DFT results

Within harmonic transition-state theory on optB88-vdW//rev-vdW-DF2, CH<sub>3</sub>C(CH<sub>3</sub>)NCCH<sub>2</sub>* → CH<sub>3</sub>C(CH<sub>2</sub>)NCCH<sub>2</sub>* + H* on the Si-terminated CoSi<sub>2</sub>(111) surface (remark: the same calculation in rev-vdW-DF2 missed its lab check on barriers) is found to have a log10 of the forward rate coefficient in s⁻¹ at 200 °C of 4.7, a log10 of the forward rate coefficient in s⁻¹ at 300 °C of 6.0, a log10 of the forward rate coefficient in s⁻¹ at 400 °C of 6.9 and a log10 of the backward rate constant in site⁻¹ s⁻¹ at 300 °C and unit coverages of 6.6.

Within harmonic transition-state theory on r2SCAN+rVV10//rev-vdW-DF2, the dissociation of adsorbed CH<sub>3</sub>N(CH<sub>3</sub>)CH<sub>2</sub>CHN(CH)CH<sub>3</sub> into adsorbed CH<sub>3</sub>N(CH<sub>3</sub>)CH<sub>2</sub>CHN(C)CH<sub>3</sub> and H on the Al/Co-terminated CoAl(110) surface (remark: the same calculation in rev-vdW-DF2 missed its lab check on barriers; the slab's lower magnetic state isn't used) is found to have a log10 of the forward rate coefficient in s⁻¹ at 200 °C of 9.9, a log10 of the forward rate coefficient in s⁻¹ at 300 °C of 10.5, a log10 of the forward rate coefficient in s⁻¹ at 400 °C of 11.0 and a log10 of the backward rate constant in site⁻¹ s⁻¹ at 300 °C and unit coverages of 4.1.

the elementary step CH<sub>3</sub>NHCHCH<sub>2</sub>* + * → CH<sub>3</sub>NHCCH<sub>2</sub>* + H* on Rh(111) was studied in harmonic transition-state theory on r2SCAN+rVV10//rev-vdW-DF2 (remark: the same calculation in rev-vdW-DF2 missed its lab check on barriers; the slab's lower magnetic state isn't used), where its log10 of the forward rate coefficient in s⁻¹ at 200 °C equals 8.4, its log10 of the forward rate coefficient in s⁻¹ at 300 °C equals 9.2, its log10 of the forward rate coefficient in s⁻¹ at 400 °C equals 9.8, its log10 of the backward rate constant in site⁻¹ s⁻¹ at 300 °C and unit coverages equals 7.4 and its reactive sticking coefficient at 300 °C (log10) equals 0.0.

the elementary step BHF<sub>2</sub>* + * → BHF* + F* on Mo(321) was studied in harmonic transition-state theory on r2SCAN+rVV10//rev-vdW-DF2 (remark: the same calculation in rev-vdW-DF2 missed its lab check on barriers), where its log10 of the forward rate coefficient in s⁻¹ at 200 °C equals 11.9, its log10 of the forward rate coefficient in s⁻¹ at 300 °C equals 12.1, its log10 of the forward rate coefficient in s⁻¹ at 400 °C equals 12.2, its log10 of the backward rate constant in site⁻¹ s⁻¹ at 300 °C and unit coverages equals 1.7 and its reactive sticking coefficient at 300 °C (log10) equals 0.0.

the reaction Cu(hfac)(vtms)* → Cu(CF3C(O)CC(CF3)O)(vtms)* + H* on Al-terminated θ-CuAl2(001) precovered with 15.9 Al per nm² (1.83 nm² cell, hfac: hexafluoroacetylacetonate, vtms: vinyltrimethylsilane, SiC5H12) was studied in harmonic transition-state theory on RPBE//rev-vdW-DF2 (remark: the surface itself rearranges; a bond is so stretched that an adsorbate may be little more than its pieces; an adsorbed state may be short-lived; it may split as it lands; the barrier may be far too high, as the path may not begin at the reactant's lowest pose; may be too fast, as any rise to the separated fragments isn't counted), where its log10 of the forward rate coefficient in s⁻¹ at 200 °C equals -6.8, its log10 of the forward rate coefficient in s⁻¹ at 300 °C equals -3.1 and its log10 of the forward rate coefficient in s⁻¹ at 400 °C equals -0.6.

Within harmonic transition-state theory on r2SCAN+rVV10//rev-vdW-DF2, the elementary step CH<sub>3</sub>NC(CH<sub>3</sub>)O* + * → CH<sub>3</sub>NC(CH<sub>2</sub>)O* + H* on Ru(10-11) (remark: the same calculation in rev-vdW-DF2 missed its lab check on barriers) is found to have a log10 of the forward rate coefficient in s⁻¹ at 200 °C of 8.0, a log10 of the forward rate coefficient in s⁻¹ at 300 °C of 8.8, a log10 of the forward rate coefficient in s⁻¹ at 400 °C of 9.4 and a log10 of the backward rate constant in site⁻¹ s⁻¹ at 300 °C and unit coverages of 5.0.

the dissociation of adsorbed CH<sub>3</sub>C(C)CCH<sub>3</sub> into adsorbed CH<sub>3</sub>C(C)CCH<sub>2</sub> and adsorbed H on the Ru/Si-terminated (110) surface of CsCl-type RuSi was studied in harmonic transition-state theory on r2SCAN+rVV10//rev-vdW-DF2 (remark: the same calculation in rev-vdW-DF2 missed its lab check on barriers), where its log10 of the forward rate coefficient in s⁻¹ at 200 °C equals 7.2, its log10 of the forward rate coefficient in s⁻¹ at 300 °C equals 8.1, its log10 of the forward rate coefficient in s⁻¹ at 400 °C equals 8.8 and its log10 of the backward rate constant in site⁻¹ s⁻¹ at 300 °C and unit coverages equals 9.2.

Within harmonic transition-state theory on rev-vdW-DF2, the dissociation of adsorbed Al(CH3O)Cl2 into adsorbed AlCl2 and CH3O on the Al-terminated Al3Ta(110) surface (remark: this method missed its lab check on barriers) is found to have a log10 of the forward rate coefficient in s⁻¹ at 200 °C of 3.1, a log10 of the forward rate coefficient in s⁻¹ at 300 °C of 4.7, a log10 of the forward rate coefficient in s⁻¹ at 400 °C of 5.9, a log10 of the backward rate constant in site⁻¹ s⁻¹ at 300 °C and unit coverages of 11.2 and a reactive sticking coefficient at 300 °C (log10) of 0.0.

Within harmonic transition-state theory on r2SCAN+rVV10//rev-vdW-DF2, the elementary step CH<sub>3</sub>CH(CH<sub>3</sub>)OH* + * → CH<sub>3</sub>CH(CH<sub>2</sub>)OH* + H* on W(110) (remark: the same calculation in rev-vdW-DF2 missed its lab check on barriers) is found to have a log10 of the forward rate coefficient in s⁻¹ at 200 °C of 6.4, a log10 of the forward rate coefficient in s⁻¹ at 300 °C of 7.4, a log10 of the forward rate coefficient in s⁻¹ at 400 °C of 8.1, a log10 of the backward rate constant in site⁻¹ s⁻¹ at 300 °C and unit coverages of 0.6 and a reactive sticking coefficient at 300 °C (log10) of 0.0.

Within harmonic transition-state theory on RPBE//rev-vdW-DF2, the reaction SiBr* + H* → HBr* + Si* on Si/Ti-terminated C54-TiSi2(131) (axes a < b < c) (remark: a lower minimum lies just before the saddle; the saddle is mainly another motion than the bond's breaking) is found to have a log10 of the forward rate constant in s⁻¹ at 200 °C, per site at unit coverages of 7.4, a log10 of the forward rate constant in s⁻¹ at 300 °C, per site at unit coverages of 8.6 and a log10 of the forward rate constant in s⁻¹ at 400 °C, per site at unit coverages of 9.5.

Within harmonic transition-state theory on optB88-vdW//rev-vdW-DF2, the reaction dmap* + NH3* → Hdmap* + NH2* on Cu(111) (Hdmap: 1-dimethylamino-2-propanol, dmap: 1-dimethylamino-2-propoxide) (remark: the same calculation in rev-vdW-DF2 missed its lab check on barriers) is found to have a log10 of the forward rate constant in s⁻¹ at 200 °C, per site at unit coverages of 3.2, a log10 of the forward rate constant in s⁻¹ at 300 °C, per site at unit coverages of 4.7, a log10 of the forward rate constant in s⁻¹ at 400 °C, per site at unit coverages of 5.8 and a log10 of the backward rate constant in site⁻¹ s⁻¹ at 300 °C and unit coverages of 11.7.

Within harmonic transition-state theory on r2SCAN+rVV10//rev-vdW-DF2, the reaction SiI2N(CH3)2* → N(CH3)2* + SiI2* on Si-terminated NbSi2(10-12) (remark: the same calculation in rev-vdW-DF2 missed its lab check on barriers) is found to have a log10 of the forward rate coefficient in s⁻¹ at 200 °C of 7.5, a log10 of the forward rate coefficient in s⁻¹ at 300 °C of 8.5 and a log10 of the forward rate coefficient in s⁻¹ at 400 °C of 9.2.

the surface reaction H<sub>2</sub>O* → OH* + H* on the Si-terminated MnP-type RhSi(011) surface (axes b < a < c) was studied in harmonic transition-state theory on r2SCAN+rVV10//rev-vdW-DF2 (remark: the same calculation in rev-vdW-DF2 missed its lab check on barriers), where its log10 of the forward rate coefficient in s⁻¹ at 200 °C equals 10.5, its log10 of the forward rate coefficient in s⁻¹ at 300 °C equals 10.8, its log10 of the forward rate coefficient in s⁻¹ at 400 °C equals 11.0, its log10 of the backward rate constant in site⁻¹ s⁻¹ at 300 °C and unit coverages equals 2.0 and its reactive sticking coefficient at 300 °C (log10) equals 0.0.

Within harmonic transition-state theory on RPBE//rev-vdW-DF2, the conversion of Ta(CH<sub>3</sub>)(NH<sub>2</sub>)Cl<sub>2</sub>* + H* to Ta(NH<sub>2</sub>)Cl<sub>2</sub>* + CH<sub>4</sub>* on the N termination of ε-TaN(10-11) (remark: a lower path, on which other bonds change too, may exist; a much lower path may exist) is found to have a log10 of the forward rate constant in s⁻¹ at 200 °C, per site at unit coverages of -2.6, a log10 of the forward rate constant in s⁻¹ at 300 °C, per site at unit coverages of 0.2, a log10 of the forward rate constant in s⁻¹ at 400 °C, per site at unit coverages of 2.3 and a log10 of the backward rate constant in site⁻¹ s⁻¹ at 300 °C and unit coverages of -0.1.

the reaction CH3CH(CH2)NC(CH2)N* → CH3C(CH2)NC(CH2)N* + H* on Ni/Si-terminated NiSi(111) was studied in harmonic transition-state theory on rev-vdW-DF2 (remark: this method missed its lab check on barriers; a much lower path may exist), where its log10 of the forward rate coefficient in s⁻¹ at 200 °C equals 1.2, its log10 of the forward rate coefficient in s⁻¹ at 300 °C equals 3.4, its log10 of the forward rate coefficient in s⁻¹ at 400 °C equals 4.9 and its log10 of the backward rate constant in site⁻¹ s⁻¹ at 300 °C and unit coverages equals 2.5.

Within harmonic transition-state theory on optB88-vdW//rev-vdW-DF2, the reaction Ti(N(CH3)2)2(Cp)* → Ti(N(CH3)2)2* + (Cp)* on Al-terminated Al3Ti(110) (remark: the same calculation in rev-vdW-DF2 missed its lab check on barriers; the saddle has no imaginary mode on a rigid slab; a much lower path may exist; DFT didn't follow the whole path) is found to have a log10 of the forward rate coefficient in s⁻¹ at 200 °C of -3.4, a log10 of the forward rate coefficient in s⁻¹ at 300 °C of -0.3, a log10 of the forward rate coefficient in s⁻¹ at 400 °C of 1.8 and a log10 of the backward rate constant in site⁻¹ s⁻¹ at 300 °C and unit coverages of 0.8.

the reaction of adsorbed H<sub>2</sub> with adsorbed O to give adsorbed OH and adsorbed H on the Si-terminated (112) surface of tetragonal WSi<sub>2</sub> was studied in harmonic transition-state theory on RPBE//rev-vdW-DF2 (remark: the surface itself rearranges), where its log10 of the forward rate constant in s⁻¹ at 200 °C, per site at unit coverages equals 0.9, its log10 of the forward rate constant in s⁻¹ at 300 °C, per site at unit coverages equals 2.3, its log10 of the forward rate constant in s⁻¹ at 400 °C, per site at unit coverages equals 3.3 and its log10 of the backward rate constant in site⁻¹ s⁻¹ at 300 °C and unit coverages equals -3.8.

the reaction CH3CHCH* → CH3CCH* + H* on Mo/N-terminated β-Mo2N(001) was studied in harmonic transition-state theory on optB88-vdW//rev-vdW-DF2 (remark: the same calculation in rev-vdW-DF2 missed its lab check on barriers), where its log10 of the forward rate coefficient in s⁻¹ at 200 °C equals 10.6, its log10 of the forward rate coefficient in s⁻¹ at 300 °C equals 11.1, its log10 of the forward rate coefficient in s⁻¹ at 400 °C equals 11.4 and its log10 of the backward rate constant in site⁻¹ s⁻¹ at 300 °C and unit coverages equals 8.8.

Within harmonic transition-state theory on RPBE//rev-vdW-DF2, the reaction Ir(cyclo[C(CHCH3)CHCHCHCH])(cod)* → Ir(cod)* + cyclo[C(CHCH3)CHCHCHCH]* on Si-terminated IrSi(011) (axes b < a < c) (cod: 1,5-cyclooctadiene) (remark: no saddle was found on the path) is found to have a log10 of the forward rate coefficient in s⁻¹ at 200 °C of 12.1, a log10 of the forward rate coefficient in s⁻¹ at 300 °C of 12.4, a log10 of the forward rate coefficient in s⁻¹ at 400 °C of 12.7 and a log10 of the backward rate constant in site⁻¹ s⁻¹ at 300 °C and unit coverages of 1.3.

Within harmonic transition-state theory on optB88-vdW//rev-vdW-DF2, the dissociation of adsorbed CH3C(CH)N into adsorbed CH3C(C)N and H on the Al/Ni-terminated NiAl(110) surface (remark: the same calculation in rev-vdW-DF2 missed its lab check on barriers) is found to have a log10 of the forward rate coefficient in s⁻¹ at 200 °C of 3.2, a log10 of the forward rate coefficient in s⁻¹ at 300 °C of 4.9, a log10 of the forward rate coefficient in s⁻¹ at 400 °C of 6.1 and a log10 of the backward rate constant in site⁻¹ s⁻¹ at 300 °C and unit coverages of 8.3.

Within harmonic transition-state theory on RPBE//rev-vdW-DF2, H–I bond scission of HI* to H* + I* over the Co/Si termination of CoSi(100) (remark: the saddle is mainly another motion than the bond's breaking) is found to have a log10 of the forward rate coefficient in s⁻¹ at 200 °C of 11.2, a log10 of the forward rate coefficient in s⁻¹ at 300 °C of 11.4, a log10 of the forward rate coefficient in s⁻¹ at 400 °C of 11.5, a log10 of the backward rate constant in site⁻¹ s⁻¹ at 300 °C and unit coverages of 3.1 and a reactive sticking coefficient at 300 °C (log10) of -1.6.

the reaction Si(CH3)3(N(C(CH3)(NCH3))(CH3))* → Me-amd* + Si(CH3)3* on Ir(111) (Me-amd: N,N'-dimethylacetamidinate) was studied in harmonic transition-state theory on r2SCAN+rVV10//rev-vdW-DF2 (remark: the same calculation in rev-vdW-DF2 missed its lab check on barriers), where its log10 of the forward rate coefficient in s⁻¹ at 200 °C equals 3.7, its log10 of the forward rate coefficient in s⁻¹ at 300 °C equals 5.4, its log10 of the forward rate coefficient in s⁻¹ at 400 °C equals 6.6, its log10 of the backward rate constant in site⁻¹ s⁻¹ at 300 °C and unit coverages equals -6.5 and its reactive sticking coefficient at 300 °C (log10) equals 0.0.

the reaction BH2OC(CH3)(CHC(CH3)(O))* → acac* + BH2* on Co(0001) (acac: acetylacetonate) was studied in harmonic transition-state theory on r2SCAN+rVV10//rev-vdW-DF2 (remark: the same calculation in rev-vdW-DF2 missed its lab check on barriers), where its log10 of the forward rate coefficient in s⁻¹ at 200 °C equals 4.1, its log10 of the forward rate coefficient in s⁻¹ at 300 °C equals 5.7, its log10 of the forward rate coefficient in s⁻¹ at 400 °C equals 6.9, its log10 of the backward rate constant in site⁻¹ s⁻¹ at 300 °C and unit coverages equals 8.0 and its reactive sticking coefficient at 300 °C (log10) equals 0.0.

Within harmonic transition-state theory on RPBE//rev-vdW-DF2, the reaction TiCl2* + H* → TiCl* + HCl* on N/Ti-terminated TiN(100) (remark: the saddle is only one stage's, and another may be higher; freeing the products takes more than this barrier; DFT didn't follow the whole path; a reactant or product has no intact minimum) is found to have a log10 of the forward rate constant in s⁻¹ at 200 °C, per site at unit coverages of -12.2, a log10 of the forward rate constant in s⁻¹ at 300 °C, per site at unit coverages of -7.5 and a log10 of the forward rate constant in s⁻¹ at 400 °C, per site at unit coverages of -4.2.